A surface Ge atom (bonded to 3 Ge, and to N of the adsorbate; 0.6 Å below the adsorbate-free surface's top heavy atom) beside intact adsorbed HNMe2 on p(2×2) asymmetric-dimer reconstruction of clean Ge(100) (coverage 0.78 per nm²) was studied in HSE06 ΔSCF on r²SCAN+rVV10 geometries (remark: a 3p hole stands in for the 3d one), where its E<sub>B</sub>(Ge 3d5/2) (adsorbate-free surface E<sub>vac</sub> = 0, calibrated to one experimental line) equals 34.22 eV and its Ge 3d5/2 BE shift from the substrate signal equals 0.40 eV.